Computed values

* KCdSbBrCl5 (P1): SCAN+rVV10 (remark: doubtful: it includes the strain energy of another functional's geometry) ΔEf -1.4 eV/atom
* Ba3CaAu (Pm-3m): vdW-DF-cx volume per atom 49 Å3/atom
* Nb2W3Mo4 (P-3m1), -1% biaxial strain in the (0001) plane: r2SCAN+SOC DOS near EF (about ±0.2 eV) 0.416 states/eV per atom
* GaRuSr2 (R3m): GGA-PBEsol DOS near EF (about ±0.2 eV) 0.832 states/eV per atom, mean Fermi speed 3.504 10⁵ m/s
* Ag2AsPN4 (I-4): LDA average high-frequency dielectric constant 6.637, directionally averaged long-wavelength refractive index 2.576
* BiYO4 (P2/c): GGA-PBEsol (remark: without LO-TO splitting) highest phonon wavenumber at q = 0 (without LO–TO splitting) 614 cm^-1
* GaLi2LuS4 (I-4): MS-PBEl volume per atom 23 Å3/atom
* Zn3Be2S4Se (I-4m2): GGA-PBEsol calculated lowest direct band-gap energy E_dir 2.714 eV